DFT results

r2SCAN on rescaled RPBE geometries run on cobalt [P6₃/mmc], S bound to a monovacancy, FM order, equilibrium vacancy population, H₂S/H₂ mixture at 1 bar per gas, ignoring compound formation (remark: not checked against measurements; this functional tends to overestimate metals' moments) finished: log10 of the solubility in S atoms per host atom (100 °C) = -9.9, log10 of the solubility in S atoms per host atom (400 °C) = -5.9, log10 of the solubility in S atoms per host atom (800 °C) = -3.8